Calculated properties

According to r²SCAN, a Zn atom (bonded to 3 O; to 4 O without the defect; 1.82 Å from the defect) at an O vacancy (charge 0; the missing O was bonded to 4 Zn; nearest metals Zn at 1.8 Å, Zn at 1.8 Å, Zn at 1.9 Å, Zn at 3.0 Å and Ga at 3.3 Å) in amorphous Ga-Zn mixed oxide with a molar Ga-to-Zn ratio of 1:1 (remark: such values missed their lab check; a learned potential made the glass) has a quadrupole coupling C_Q of ⁶⁷Zn of 23.2 MHz and a field-gradient asymmetry η of 0.82. According to r²SCAN, a complex of substitutional fluorine on the carbon site and substitutional titanium on the silicon site in 4H-silicon carbide (4H polytype, charge +3, on the C site with 4 Si at 1.88 to 1.90 Å and the Si site with 4 C at 1.88 to 1.89 Å, atom: C with 3 Si at 1.88 to 1.89 Å and 1 Ti at 1.96 Å, 2.0 Å from the defect) has a Bader charge of C (ground state) of -2.42 e and a change in the Bader charge of C (from the perfect crystal) of 0.31 e. At the r²SCAN level, a complex of a missing oxygen atom and hydrogen in an interstitial position in monoclinic hafnium dioxide (P21/c) (O site with Hf coordination number 3 and average bond distance 2.08 Å, supercell moment 1 μB for charge 0, 0 μB for charge -1, metastable atomic arrangement for charge -1) (remark: one charge is never the lowest (negative U); such energies were too low in their lab check) shows a vertical photoionization energy (electron release from charge -1) of 1.73 eV. According to HSE06 ΔSCF on r2SCAN geometries, a Zn atom (neighbours O at 1.97, 2.00 and 2.01 Å; H at 1.67 Å; nearest metal Zn at 3.29 Å; 1.67 Å from the defect) at an O vacancy holding two H (charge 0; as two H on metals; the missing O was bonded to 3 In and 1 Zn; nearest metals In at 2.1 Å, In at 2.1 Å, Zn at 2.3 Å, In at 2.5 Å and Zn at 2.9 Å) in amorphous oxide with a metal composition of In:Ga:Zn = 3:1:1 (remark: not checked against measurements; a learned potential made the glass) has a core-level Zn 2p binding-energy shift (relative to its element's mean in the defect-free film) of -0.04 eV. At the r2SCAN on HSE06 geometries level, a complex of substitutional magnesium on the hafnium site and substitutional yttrium on the hafnium site in HZO (Pc) (polar orthorhombic phase, Hf and Zr in alternate (001) planes, charge 0, spin 1/2, about C1 symmetry, nucleus: Hf with 8 O at 2.04 to 2.63 Å, 2.63 Å from the atom with the most spin) (remark: a lower, rearranged state exists) shows a net spin on the atom (in its Voronoi cell) of -0.008 electrons. At the PBEsol on r2SCAN geometries level, Cu at an Ta site in a-Ru37Ta37N26 (mean of the per-site values) (remark: not checked against measurements; a learned potential made the glass; only 1 site gave a value; sites were chosen for an easy hop of the host's atom) shows an activation energy of the vacancy hop relative to Ta's own (barrier difference less binding) of -0.49 eV. At the ωB97M-V/SMD//B3LYP-D4 level, the transition state in the aqueous cleavage of the Si-O bond of Si(CH3)2(OH)-OH (a cluster model of a low-k organosilicate) by water (helped by H3PO4) (3 further explicit waters, etchant at 1 mol/L, direct path with no adduct; at this point: Si-O forms, Si-O breaks and H transfer) shows a Si-O Wiberg bond order (bond to the leaving group) of 0.43, an intrinsic atomic orbital charge on the central Si of 1.67 e, an intrinsic atomic orbital charge on the leaving O of -0.71 e and a Si-O Wiberg bond order (forming bond) of 0.18. According to HSE06, Hg on Ti's site in tetragonal SrTiO3 (I4/mcm) (net spin 1 μB at charge -1 and 0 μB at charge -2) (remark: one charge is never the lowest (negative U); the carrier changes its orbital on the way; depends on the cell's size; may include a distortion of the host itself; such barriers missed their lab check, and real ones can be far lower) has a classical capture barrier from the configuration-coordinate curves (electron capture at charge -1) of 0.41 eV, a Marcus capture barrier (electron capture at charge -1) of 0.45 eV and a Marcus capture barrier (hole capture at charge -2) of 0.00 eV. At the r²SCAN level, an added boron atom in amorphous WSi2 (in one cell, at the highest saddle of the easiest endless path, with nearby atoms Si 2.07, Si 2.10, Si 2.11, Si 2.16, W 2.18 Å away) (remark: a learned potential made the glass) shows an imaginary vibrational frequency of B in the fixed host (lowest of three modes) of 102 cm⁻¹, a vibrational frequency of B in the fixed host (middle of three modes) of 419 cm⁻¹ and a vibrational frequency of B in the fixed host (highest of three modes) of 653 cm⁻¹. At the CCSD(T)//ωB97X-D3(BJ) level, the gas-phase electron-impact dissociative ionization e + Fe(CO)3(OH2) → Fe(CO)2(OH2)⁺ + CO + 2e (remark: not checked against measurements; a large triples correction; spin-contaminated) shows a thermochemical threshold energy at 0 K of 7.69 eV. At the RPBE//rev-vdW-DF2 level, the Cl-transfer step from adsorbed RhCl2 to the Rh(100) surface, RhCl2* → RhCl* + Cl* (remark: this method puts whole depositions too far uphill) shows a reaction energy (each species adsorbed separately) of -0.45 eV. According to r2SCAN+rVV10, the band of the wag of CH2 bonded to C and N (one mode per cell) at the reacting site before the step O-Hf(NEtMe)(OH)2* + H2O → O-Hf(OH)3* + HNEtMe (earlier: Hf(NEtMe)4 binds at O-H and loses NEtMe as HNEtMe, then H2O replaces the grafted group's NEtMe with OH, releasing HNEtMe (twice)) on hydroxylated α-cristobalite SiO2(101) (single silanols, 4.9 OH/nm²) (simulation cell of 1.6 nm²) (remark: not checked against measurements) has an infrared intensity (per cell, field normal to the surface) of 4.5 km/mol. At the r2SCAN on HSE06 geometries level, a complex of a substitutional gallium atom and manganese in an interstitial position in c-silicon (charge 0, spin 2, about Cs symmetry, nucleus: Si with 4 Si at 2.33 to 2.42 Å and 1 Mn at 2.49 Å, 2.49 Å from the atom with the most spin, mean of 2 alike) shows a net spin on the atom (in its Voronoi cell) of 0.050 electrons. According to HSE06 on r2SCAN geometries, a Ga atom (bonded to 4 O; 3.36 Å from the defect) at interstitial H (charge -1; as H on metal; nearest metals In at 1.7 Å, Ga at 2.7 Å, In at 2.8 Å, Ga at 2.8 Å and Ga at 3.4 Å) in amorphous In-Ga mixed oxide with a molar In-to-Ga ratio of 1:1 (remark: such values missed their lab check; a learned potential made the glass; usually not the lowest form at this charge) has a quadrupole coupling C_Q of ⁷¹Ga of -18.6 MHz. At the r²SCAN level, a Zn atom (bonded to 4 O; 2.93 Å from the defect) at interstitial H (charge -1; as H on metal; nearest metals In at 1.8 Å, Zn at 1.9 Å, In at 2.8 Å, Zn at 2.9 Å and In at 2.9 Å) in amorphous In-Zn mixed oxide with a molar In-to-Zn ratio of 5:1 (remark: such values missed their lab check; a learned potential made the glass; usually not the lowest form at this charge; the sign means little, as η is near 1) shows a quadrupole coupling C_Q of ⁶⁷Zn of 22.6 MHz and a field-gradient asymmetry η of 0.97. According to HISS, an O interstitial defect near the Al2SiO5–GaN(0001) interface (1.3 Å into the GaN from interface 2, the N face, (000-1), of GaN against Al2SiO5, bonded to 4 Ga at charge +2, bonded to 3 Ga at charge -2, Fermi level at the VBM of GaN, against O2 molecules) (remark: one site in one model; not checked against measurements) has a formation energy (charge +1) of -1.10 eV and a formation energy (charge 0) of 0.40 eV. According to r2SCAN+rVV10//rev-vdW-DF2, the reaction H2* + Cl* → HCl* + H* on Ni/Si-terminated NiSi(111) precovered with 6.9 Cl per nm² (A = 1.16 nm²) (remark: the same calculation in rev-vdW-DF2 missed its lab check on clean surfaces' barriers) has an energy of the transition state less that on the clean surface, both relative to the gas of 0.62 eV. According to r2SCAN on HSE06 geometries, a complex of substitutional aluminum on the gallium site and substitutional zinc on the gallium site in monoclinic gallia (charge +1, spin 1, on the Ga site with 4 O at a mean 1.84 Å and the Ga site with 6 O at a mean 2.00 Å, about C1 symmetry, nucleus: Al with 6 O at 1.87 to 1.99 Å, part of the defect, 1.97 Å from the atom with the most spin) (remark: the isotropic part lacks core polarization) has an isotropic ²⁷Al hyperfine coupling a of -8.09 MHz and an axial ²⁷Al hyperfine coupling b (A∥ = a + 2b) of 0.40 MHz. According to HSE06, substitutional vanadium on the lanthanum site in A-type lanthanum(III) oxide (total magnetic moment 1 μB for q = +3 and 0 μB for q = +2) (remark: the host also self-traps holes; from an extrapolated curve; such barriers missed their lab check, and real ones can be far lower) has a Marcus capture barrier (hole capture at charge +2) of 0.08 eV. According to CCSD(T)//ωB97X-D3(BJ), the gas-phase formation of W(OH)2Cl3 and HCl from W(OH)Cl4 and H2O by protonolysis (remark: the same calculation in ωB97M-V missed its lab check on transition metals' reaction enthalpies; strong spin-orbit coupling is left out) has a reaction enthalpy at 298 K of -9.2 kJ/mol. At the HSE06 on r2SCAN geometries level, a Ga atom (bonded to 4 O; 3.43 Å from the defect) at interstitial H (charge -1; as a hydroxyl; nearest metals Ga at 2.3 Å, Zn at 2.6 Å, Ga at 2.6 Å, In at 2.8 Å and Zn at 2.9 Å) in amorphous oxide with a metal composition of In:Ga:Zn = 1:4:1 (remark: such values missed their lab check; a learned potential made the glass; metals trap two of the electrons, and in HSE06 such forms are almost never as stable as charge +1; includes a lasting rearrangement of the glass) shows a quadrupole coupling C_Q of ⁷¹Ga of -13.7 MHz. According to harmonic transition-state theory on RPBE//rev-vdW-DF2, the reaction N2O* → NO* + N* on Mo(110) precovered with 4.5 N(CH3)2 per nm² (1.12 nm² cell) (remark: an adsorbed state may be short-lived; it may split as it lands; the layer rearranges into a higher form than its reference, and a lower one may exist; no saddle, as the path falls straight to the products) has a log10 of the forward rate constant in s⁻¹ (200 °C) of 13.0, a log10 of the forward rate constant in s⁻¹ (300 °C) of 13.1 and a log10 of the forward rate constant in s⁻¹ (400 °C) of 13.1. At the LAK on r2SCAN geometries level, an O atom (bonded to 1 In, 1 Ga and 1 Zn; 3.64 Å from the defect) at an O vacancy (charge 0; the missing O was bonded to 2 In, 1 Ga and 1 Zn; nearest metals In at 1.9 Å, Ga at 2.2 Å, Zn at 2.4 Å, In at 2.8 Å and Ga at 3.5 Å) in amorphous oxide with a metal composition of In:Ga:Zn = 2:3:1 (remark: such values missed their lab check; a learned potential made the glass) shows a quadrupole coupling C_Q of ¹⁷O of 3.24 MHz. At the TASK on r2SCAN geometries level, Si3Ge:V (P-4m2, [V] = 7.5×10²⁰ cm⁻³, 2.08% of Si sites) (ordered-alloy crystal, periodically repeated neutral dopant, C2v site next to 2 Si and 2 Ge, fixed undoped r2SCAN cell, no spin–orbit coupling) (remark: not checked against measurements; another form is close in energy, and other methods may prefer it) shows a shift of the valence band edge on doping (aligned at the host's cores) of -0.168 eV, a spectral weight kept by the valence band edge of 78 %, a share of the valence band edge on V of 14 %, a spin splitting of the valence band edge (minority minus majority) of 0.188 eV, a shift of the conduction band edge on doping (aligned at the host's cores) of 0.075 eV and a spectral weight kept by the conduction band edge of 88 %.